Computed values

1. KOsF6 (R-3m, No. 166): SevenNet-l3i5 (machine-learned potential) energy of formation -2.19 eV per atom
2. Li2HgSiS3Se (Cm, No. 8): HSE06 hybrid DFT energy of formation -0.93 eV per atom